We ran HSE06 on strontium nickel tungstate (I4/m, tetragonal) and found that its electronic permittivity is 4.35, its refractive index is 2.09, its birefringence is 0.004, its reflectance below the gap is 0.124 and its electronic polarisability is 15.5 Å³ per formula unit. We ran HSE06 on WMo3Se8 (P-6m2) and found that its electronic permittivity is 12.2, its refractive index is 3.50, its birefringence is 1.375, its reflectance below the gap is 0.308 and its electronic polarisability is 46.7 Å³ per formula unit. When SrGa$_2$As$_2$O$_7$ (R32, rhombohedral) is calculated with r2SCAN, the volume is 16.2 Å³ per atom. When Ba$_2$LaSbO$_6$ (R$\bar{3}$, rhombohedral) (T = 300 K) is calculated with r2SCAN, the median free path (heat carriers) is 1.6 nm, the median speed (heat carriers) is 1.8 km/s and the median lifetime (heat carriers) is 0.92 ps. We ran r2SCAN+rVV10 on diyttrium tritelluride (Fddd, orthorhombic) and found that its energy of formation is -1.69 eV per atom. When CaPtGeO$_6$ (P$\bar{3}$1c, trigonal) is calculated with r2SCAN, the rms displacement at 298 K (O, c) is 0.089 Å and the rms displacement at 298 K (O, perpendicular to c) is 0.080 Å. When Ce(AsO$_4$)F (Pnma, orthorhombic) is calculated with HSE06, the electronic permittivity is 3.72, the refractive index is 1.93, the birefringence is 0.113, the reflectance below the gap is 0.101 and the electronic polarisability is 11.7 Å³ per formula unit. We ran r2SCAN+U on Ba$_2$CoInO$_5$ (P2$_1$, monoclinic) (T = 300 K) and found that its lattice thermal conductivity is 2.6 W/(m K), its isotopically pure lattice thermal conductivity is 2.6 W/(m K), its lattice thermal conductivity in 100 nm grains is 2.0 W/(m K), its lattice thermal diffusivity is 1.2 mm²/s, its isochoric heat capacity is 2.23 MJ/(m³ K) and its heat capacity weighted anharmonic linewidth percent of frequency is 3.7. We ran HSE06+SOC on conduction electrons in Li$_{16}$Ta$_2$ON$_8$ (R$\bar{3}$, rhombohedral) and found that its Seebeck coefficient at 900 K (doping 1e+18 per cm³) is -687 μV/K, its Seebeck coefficient at 900 K (doping 1e+19 per cm³) is -489 μV/K, its Seebeck coefficient at 900 K (doping 1e+20 per cm³) is -292 μV/K and its Seebeck coefficient at 900 K (doping 1e+21 per cm³) is -110 μV/K. We ran r2SCAN+U on manganese tungsten oxide (P2/c, monoclinic) (T = 300 K) and found that its frequency below which heat is carried in 100 nm grains (50%) is 84 cm-1 and its frequency below which heat is carried in 100 nm grains (90%) is 322 cm-1. We ran HSE06 on Ti$_2$NiRuSb$_2$ (I$\bar{4}$2d, tetragonal) and found that its electronic permittivity is 17.9, its refractive index is 4.24, its birefringence is 0.027, its reflectance below the gap is 0.382 and its electronic polarisability is 22.0 Å³ per formula unit. We ran r2SCAN on BaCeN$_2$ (P6$_3$/mmc, hexagonal) (T = 300 K) and found that its cubic forces at classical thermal displacements percent of harmonic is 14, its four phonon percent of heat carrying phonons scattering is 9 and its tunnelling percent of conductivity is 11. When AgInAl$_4$Te$_8$ (C2, monoclinic) is calculated with r2SCAN and r2SCAN+rVV10, the static permittivity is 10.2. We ran r2SCAN on MgTi$_3$N (Pm$\bar{3}$m, cubic) and found that its mean phonon frequency (Mg) is 283 cm-1, its mean phonon frequency (Ti) is 223 cm-1 and its mean phonon frequency (N) is 507 cm-1. When hole transport in monoclinic Sr$_2$ScSbO$_6$ is calculated with r2SCAN+SOC, the Seebeck coefficient at 300 K (doping 1e+18 per cm³) is 752 μV/K, the Seebeck coefficient at 300 K (doping 1e+19 per cm³) is 554 μV/K, the Seebeck coefficient at 300 K (doping 1e+20 per cm³) is 356 μV/K and the Seebeck coefficient at 300 K (doping 1e+21 per cm³) is 165 μV/K. When La$_2$FeAlO$_6$ (R$\bar{3}$, rhombohedral) is calculated with HSE06, the electronic permittivity is 4.62, the refractive index is 2.15, the birefringence is 0.041, the reflectance below the gap is 0.133 and the electronic polarisability is 15.1 Å³ per formula unit. We ran r2SCAN on Ag2B2Se3S (C2) (remark: signs depend on the cell's orientation) and found that its piezoelectric stress coefficient (e34) is 0.33 C/m² and its piezoelectric stress coefficient (e36) is 0.30 C/m². When conduction electrons in Ag$_2$SiS$_3$ (Cmc2$_1$, orthorhombic) is calculated with r2SCAN+SOC, the highest power factor over relaxation time (300 K) is 2.1 ×10¹⁰ W/(m K² s), the highest power factor over relaxation time (600 K) is 5.7 ×10¹⁰ W/(m K² s) and the highest power factor over relaxation time (900 K) is 10 ×10¹⁰ W/(m K² s). When hole transport in HgZn$_3$S$_4$ (Pmn2$_1$, orthorhombic) is calculated with HSE06+SOC, the Seebeck coefficient at 600 K (doping 1e+18 per cm³) is 640 μV/K, the Seebeck coefficient at 600 K (doping 1e+19 per cm³) is 443 μV/K, the Seebeck coefficient at 600 K (doping 1e+20 per cm³) is 257 μV/K and the Seebeck coefficient at 600 K (doping 1e+21 per cm³) is 111 μV/K. When NaCa2Al2(PO4)2(OH)F4·2H2O (P21/m) is calculated with r2SCAN, the rms displacement along one axis at 0 K (F) is 0.059 Å. We ran r2SCAN on ScNbCo$_2$Bi$_2$ (Pmn2$_1$, orthorhombic) (T = 600 K) and found that its lattice thermal conductivity (a) is 5.3 W/(m K), its lattice thermal conductivity (b) is 4.6 W/(m K) and its lattice thermal conductivity (c) is 5.7 W/(m K). We ran r2SCAN on BaHfN2 (P4/nmm) and found that its rms displacement along one axis at 298 K (Ba) is 0.093 Å, its rms displacement along one axis at 298 K (Hf) is 0.061 Å and its rms displacement along one axis at 298 K (N) is 0.091 Å. We ran r2SCAN on Ba$_2$LaO$_3$ (Immm, orthorhombic) and found that its rms displacement along one axis at 0 K (Ba) is 0.037 Å, its rms displacement along one axis at 0 K (La) is 0.036 Å and its rms displacement along one axis at 0 K (O) is 0.067 Å. We ran r2SCAN+SOC on hole transport in tetragonal neodymium orthovanadate and found that its Seebeck coefficient at 900 K (doping 1e+18 per cm³) is 887 μV/K, its Seebeck coefficient at 900 K (doping 1e+19 per cm³) is 688 μV/K, its Seebeck coefficient at 900 K (doping 1e+20 per cm³) is 490 μV/K and its Seebeck coefficient at 900 K (doping 1e+21 per cm³) is 292 μV/K. When BiScTeO$_6$ (P$\bar{3}$1c, trigonal) (T = 300 K) is calculated with r2SCAN, the lattice thermal conductivity (a) is 3.7 W/(m K), the lattice thermal conductivity (b) is 3.7 W/(m K) and the lattice thermal conductivity (c) is 3.3 W/(m K). We ran r2SCAN on CaAsP (C2, monoclinic) and found that its highest phonon frequency is 417 cm-1, its mean phonon frequency is 192 cm-1, its Debye temperature of the mean phonon frequency is 369 K, its widest phonon gap is 57 cm-1, its zero point energy is 35.8 meV/atom and its isochoric specific heat at 298 K is 0.471 J/(g K). We ran r2SCAN and HSE06 on potassium trifluorocuprate(II) (P4/mbm, tetragonal) and found that its strongest infrared line is 493 cm-1, its strongest infrared line's intensity is 329 km/mol, its total infrared intensity is 984 km/mol and its highest polar longitudinal frequency is 565 cm-1. When lithium yttrium double molybdate (P$\bar{1}$, triclinic) is calculated with HSE06, the electronic permittivity is 3.55, the refractive index is 1.88, the birefringence is 0.096, the reflectance below the gap is 0.094 and the electronic polarisability is 17.1 Å³ per formula unit. We ran r2SCAN+U on Ca$_3$NiTiO$_6$ (R$\bar{3}$c, rhombohedral) (T = 300 K) and found that its lattice thermal conductivity (a) is 2.1 W/(m K), its lattice thermal conductivity (b) is 2.1 W/(m K) and its lattice thermal conductivity (c) is 3.3 W/(m K). We ran r2SCAN on Be2TeSe (P-4m2) and found that its rms displacement at 298 K (Be, c) is 0.095 Å, its rms displacement at 298 K (Be, perpendicular to c) is 0.096 Å, its rms displacement at 298 K (Te, c) is 0.079 Å, its rms displacement at 298 K (Te, perpendicular to c) is 0.078 Å, its rms displacement at 298 K (Se, c) is 0.078 Å and its rms displacement at 298 K (Se, perpendicular to c) is 0.080 Å. When Sr$_2$ZnP$_2$ (Ibam, orthorhombic) is calculated with r2SCAN and r2SCAN+rVV10, the static permittivity is 17.5. When Ba2Bi3 (Immm) is calculated with PBEsol+SOC, the superconducting temperature at other mu star (0.10) is 1.9 K and the superconducting temperature at other mu star (0.16) is 0.90 K.